Computed values

## tetragonal MoTi2Hf in P4/mmm
r2SCAN meta-GGA results
shortest Ti–Mo distance: 2.70 Å
shortest Hf–Ti distance: 3.02 Å

## triclinic VMnCl6 in P1
r²SCAN+U+rVV10 results
μ_0M: 0.38 T